{"compound": "(001)-oriented monoclinic HfO₂ after surface hydroxylation (7.6 × 10¹⁴ OH/cm² in bridging sites)", "system": "surface Hf atom (bonded to 6 O, and to N of the adsorbate; 0.9 Å below the adsorbate-free surface's top heavy atom) beside the adsorbed product of the step O-H* + Hf(NMe2)4 → O-Hf(NMe2)3* + HNMe2, coverage = 0.95/nm2", "method": "r2SCAN ΔSCF on r2SCAN+rVV10 geometries", "remark": "its lab check passed, but had no case like this; the product may have lower forms; less sure for a transition metal in a compound", "core-level Hf 4f7/2 binding-energy shift (relative to the substrate's own line) [eV]": -0.05, "initial-state part of the Hf 4f7/2 shift (relative to the substrate's own line) [eV]": -0.11, "final-state (screening) part of the Hf 4f7/2 shift (relative to the substrate's own line) [eV]": 0.06}